Computed values

| formula | symmetry | case | method | remark | result |
|---|---|---|---|---|---|
| SnSiGe₂O₈ | P2/m | - | r2SCAN+D3(BJ) | doubtful: the differences between the cells may be largely numerical noise or rounding | harmonic average of the effective mass of holes over crystal directions 1.464 m₀ |
| Sc₅In₂N₇ | C2/m | - | PBEsol | doubtful | harmonic average of the effective mass of holes over crystal directions 0.633 m₀ |
| Sc₄GaAlAs₆ | P3m1 | - | r2SCAN | - | harmonic average of the effective mass of holes over crystal directions 0.287 m₀ |
| YAgOS | P3m1 | - | PBEsol | - | harmonic average of the effective mass of holes over crystal directions 0.956 m₀ |
| zirconium titanate | Pmma | -0.75% strain applied along the [010] axis | PBEsol | - | harmonic average of the effective mass of holes over crystal directions 1.770 m₀; energy relative to the unstrained structure 0.558 meV atom⁻¹; σ (uniaxial, tension positive) -1.752 GPa |
| Ga2SeS | - | sheet, -1% uniaxial strain along a shortest lattice vector | PW91 | doubtful | harmonic average of the effective mass of holes over crystal directions 2.354 m₀ |
| Si₃GeO₈ | Pmmm | +1.5% strain applied along the [100] axis | r2SCAN | - | harmonic average of the effective mass of holes over crystal directions 1.245 m₀; energy relative to the unstrained structure 3.141 meV atom⁻¹; σ (uniaxial, tension positive) 8.467 GPa |
| InGaAlP₃ | P3m1 | - | r2SCAN | - | harmonic average of the effective mass of holes over crystal directions 0.272 m₀; G_Hill 45.81 GPa; isotropic Young's modulus in the Voigt–Reuss–Hill (VRH) scheme 115.5 GPa; C11 147.8 GPa; C12 48.77 GPa |
| Na₆AsPO₈ | P23 | - | r2SCAN | doubtful | harmonic average of the effective mass of holes over crystal directions 5.001 m₀ |
| TiPtS₄ | P2/m | - | PBE | doubtful: the gap is so narrow that the bands may be inverted | harmonic average of the effective mass of holes over crystal directions 0.420 m₀ |
| Re2O4Cl5 | P1 | +0.75% biaxial strain in the (001) plane | PBEsol | doubtful | harmonic average of the effective mass of holes over crystal directions 5.479 m₀ |
| CuP2 | P21/c | +2.25% shear strain between [010] and [001] | PBE | doubtful | harmonic average of the effective mass of holes over crystal directions 0.414 m₀ |